DFT results

Calculations on ZnAl2Se4 (Fd-3m) with HSE06 with spin-orbit coupling yield an E_g,dir − E_g (HSE06+SOC) of 0.00 eV and a HSE06 band gap reduction due to spin-orbit coupling of 0.11 eV. With DFT (LDA), we obtain for RbCd2Bi2 (P-3m1) an enthalpy of formation of -0.15 eV atom⁻¹. With hybrid DFT (HSE06), we obtain for La3ThO5N (Pm) a theoretical minimum direct band gap of 3.94 eV and a volumetric mass density of 7.59 g cm⁻³. With DFT (r2SCAN), we obtain for AlPO4 (C2/m) (no spin) a theoretical minimum direct band gap of 6.21 eV. Calculations on Rb2HgPdCl6 (I4/m) with r2SCAN+rVV10 yield a magnetic moment of 0.00 μB/atom. With r2SCAN+U, we obtain for NiFeF6 (C2/m) a maximum local magnetic moment of 4.04 μB and a spontaneous magnetization of 0.23 T. Calculations on actinium oxychloride (P4/nmm) with hybrid DFT (HSE06) yield a magnetic moment of 0.00 μB/atom. With hybrid DFT (HSE06), we obtain for Lu3AlO6 (R-3) a theoretical band-gap energy of 6.09 eV. With DFT (r2SCAN), we obtain for YNbCo4Sn2 (P4/mmm) an enthalpy of formation of -0.23 eV atom⁻¹. Calculations on RbKGe2Cl6 (Pc) with r2SCAN+rVV10 yield a mean atomic volume of 29.2 Å³ per atom. With DFT (r2SCAN), we obtain for nickel oxide hydroxide (R-3m) a volumetric mass density of 4.54 g cm⁻³, a formation energy ΔE_cp relative to the most competing phases of 14 meV/atom, an E_coh of 4.22 eV atom⁻¹ and a N(E_F) of 0.44 per eV per atom. As measured, NiO(OH) (β) has a density of 4.62 g/cm³ (powder, X-ray diffraction). With DFT (r2SCAN), we obtain for YHfHgGa2 (Pmc21) (without spin polarization) an enthalpy of formation of -0.51 eV atom⁻¹. Calculations on KMnGaAs2 (I-4m2) with r2SCAN linear response, mean field yield a mean-field Néel temperature T_N from linear-response theory of 742 K. With diffusion Monte Carlo on cohesion (with LDA's fixed nodes), we obtain for barium thioaluminate (Cccm) a DMC atomization energy per atom of 4.75 eV atom⁻¹. Calculations on NiCoO2 (R-3m) with r2SCAN+U yield a volumetric mass density of 6.61 g cm⁻³ and a formation energy ΔE_cp relative to the most competing phases of 2 meV/atom. With r2SCAN+U, we obtain for Na2FeO3 (Fdd2) a mean atomic volume of 10.6 Å³ per atom. Calculations on NaBaPO4 (P3m1) with hybrid DFT (HSE06) yield an enthalpy of formation of -2.73 eV atom⁻¹. With r2SCAN+U, we obtain for SrCa3MnO5 (Cm) a volumetric mass density of 4.10 g cm⁻³ and a formation energy ΔE_cp relative to the most competing phases of 46 meV/atom. With r2SCAN+rVV10, we obtain for SrCa2Cl6 (C2/c) a volumetric mass density of 2.72 g cm⁻³ and an E_coh of 4.40 eV atom⁻¹. With hybrid DFT (HSE06), we obtain for LiTl2FeCl6 (P4/mbm) a Heyd–Scuseria–Ernzerhof (HSE06) energy gap E_g of 1.82 eV. With DFT (r2SCAN), we obtain for Cu3MnTe2S2 (Cmm2) a mean atomic volume of 22.3 Å³ per atom. With DFT (r2SCAN), we obtain for Zr3Pt2Be (Fd-3m) a mean atomic volume of 17.7 Å³ per atom. With DFT (r2SCAN), we obtain for TiCu2 (I4/mmm) a mean atomic volume of 13.2 Å³ per atom. Calculations on LiTiIn2 (P4/mmm) with DFT (r2SCAN) yield a maximum local magnetic moment of 0.40 μB, a spontaneous magnetization of 0.08 T, a magnitude of the spin polarisation P at the Fermi energy of 38 % and a ferromagnetic stabilization energy relative to the lowest competing magnetic order of 7.4 meV per magnetic atom. With r2SCAN+U+rVV10, we obtain for Fe(OH)3·H2O (Pc) a maximum local magnetic moment of 4.00 μB, a spontaneous magnetization of 0.00 T and a ferromagnetic stabilization energy relative to the lowest competing magnetic order of -116 meV per magnetic atom. Calculations on Ti3Pt4 (R-3) with DFT (PBE) yield a magnetic moment of 0.00 μB/atom. With r2SCAN+rVV10, we obtain for KTcF5 (C2/c) an enthalpy of formation of -2.70 eV atom⁻¹. Calculations on Tl2AgBSe4 (P-1) with DFT (PBEsol) yield a magnetic moment of 0.00 μB/atom. With r2SCAN+U fit to orders, we obtain for LiMnO(PO4) (P-1) a spin-wave bandwidth (total-energy mapping method) of 25 meV, a Curie-Weiss temperature from energy mapping of -103 K, a spin-wave speed c from a spin model fitted to the energies of magnetic orderings of 10.5 km/s and a MFA antiferromagnetic transition temperature T_N by energy-mapping analysis of 133 K. With r2SCAN+U+rVV10, we obtain for RbBaMoSCl4 (C2/m) a volumetric mass density of 3.84 g cm⁻³. Calculations on Tl2FeAuCl6 (I4/mmm) with r2SCAN+U+rVV10 yield a mean atomic volume of 25.2 Å³ per atom. Calculations on MnP-type ruthenium monophosphide with hybrid DFT (HSE06) yield a mean atomic volume of 13.2 Å³ per atom.